Computed values

At the PBE+U level, V2RhSbO6 (P1, No. 1) shows a V/N of 11.8 Å3/atom.

According to PET-OMAD-S (machine-learned potential), InB2P2Sb (P3m1, No. 156) has a formation energy of 0.21 eV/atom.

According to r²SCAN, PdRu6 (R-3m, No. 166) has a mass density of 12.31 g/cm³, a ⟨dNN⟩ of 2.644 Å, a unit-cell edge length a of 2.684 Å, a length of lattice vector c of 46.24 Å and a ⟨dNN⟩ (Pd site, 12-fold coordination) of 2.729 Å.

According to HSE12s, CdO (Fm-3m) (+1.6% biaxial strain in the (001) plane) (remark: doubtful) has a computed smallest valence-to-conduction band gap at the same k-point of 2.366 eV. In experiments on unstrained CdO (rocksalt, Fm-3m), the smallest direct gap is 2.3 eV (optical band gap).

At the PBEsol level, V2TaNbO8 (Cmm2) (spins alternating (110) planes) shows a V/N of 10.8 Å3/atom.

At the PBEsol level, Sc3AsS3 (Cm, No. 8) shows a lowest zone-center optical phonon frequency (negative if imaginary) of 41.28 cm^-1, an optical absorption threshold at 10 per micron of 2.379 eV, a power reflection coefficient at 589 nm of 27.62 %, an index of refraction n for 589 nm light of 3.141, an Im(ñ) at 589 nm of 0.459 and an index of refraction n for 193 nm light of 1.365.

According to HSE06, Cu8SiGe3S12 (P1, No. 1) has a computed smallest valence-to-conduction band gap at the same k-point of 1.899 eV.

According to PBEsol, Ca2AuCu4As3 (P-4m2) (+2.4% biaxial strain in the (001) plane) (remark: doubtful) has a strain energy of 6.257 meV per atom.